Simulation summary

r2SCAN meta-GGA run on RhAgF6 [P-1] finished: K/G = 2.11, longitudinal acoustic velocity = 3.09 km/s, speed of sound (transverse waves) = 1.67 km/s, average elastic wave velocity v_m = 1.86 km/s, Debye temperature θ_D = 233 K, minimal lattice thermal conductivity (k_min) = 0.63 W/(m·K)
r²SCAN+rVV10 run on InLaGeS4 [P2_1] finished: K/G = 1.53, longitudinal acoustic velocity = 3.13 km/s, speed of sound (transverse waves) = 1.85 km/s, average elastic wave velocity v_m = 2.05 km/s, Debye temperature θ_D = 206 K, minimal lattice thermal conductivity (k_min) = 0.43 W/(m·K)
r2SCAN meta-GGA run on CaY3Se4 [Cmmm] (remark: metallic, and in good metals electrons carry most of the heat) finished: K/G = 1.80, longitudinal acoustic velocity = 4.97 km/s, speed of sound (transverse waves) = 2.80 km/s, average elastic wave velocity v_m = 3.12 km/s, Debye temperature θ_D = 321 K, minimal lattice thermal conductivity (k_min) = 0.70 W/(m·K)
r2SCAN meta-GGA run on CaScAu4 [P4/mmm] (remark: metallic, and in good metals electrons carry most of the heat) finished: K/G = 2.70, longitudinal acoustic velocity = 3.45 km/s, speed of sound (transverse waves) = 1.72 km/s, average elastic wave velocity v_m = 1.93 km/s, Debye temperature θ_D = 212 K, minimal lattice thermal conductivity (k_min) = 0.53 W/(m·K)
r2SCAN meta-GGA run on BeZn3Se4 [I-42m] finished: K/G = 1.95, longitudinal acoustic velocity = 4.76 km/s, speed of sound (transverse waves) = 2.63 km/s, average elastic wave velocity v_m = 2.93 km/s, Debye temperature θ_D = 315 K, minimal lattice thermal conductivity (k_min) = 0.73 W/(m·K)
r2SCAN meta-GGA run on Sn3Ca7N2 [Cmmm] (remark: metallic, and in good metals electrons carry most of the heat) finished: K/G = 1.23, longitudinal acoustic velocity = 5.29 km/s, speed of sound (transverse waves) = 3.30 km/s, average elastic wave velocity v_m = 3.64 km/s, Debye temperature θ_D = 375 K, minimal lattice thermal conductivity (k_min) = 0.79 W/(m·K)
r2SCAN meta-GGA run on PtNiSc2 [Fm-3m] (remark: metallic, and in good metals electrons carry most of the heat) finished: K/G = 2.94, longitudinal acoustic velocity = 4.79 km/s, speed of sound (transverse waves) = 2.32 km/s, average elastic wave velocity v_m = 2.61 km/s, Debye temperature θ_D = 303 K, minimal lattice thermal conductivity (k_min) = 0.80 W/(m·K)
r2SCAN meta-GGA run on Ca3La3Pd4 [Amm2] (remark: metallic, and in good metals electrons carry most of the heat) finished: K/G = 3.14, longitudinal acoustic velocity = 3.52 km/s, speed of sound (transverse waves) = 1.66 km/s, average elastic wave velocity v_m = 1.87 km/s, Debye temperature θ_D = 186 K, minimal lattice thermal conductivity (k_min) = 0.43 W/(m·K)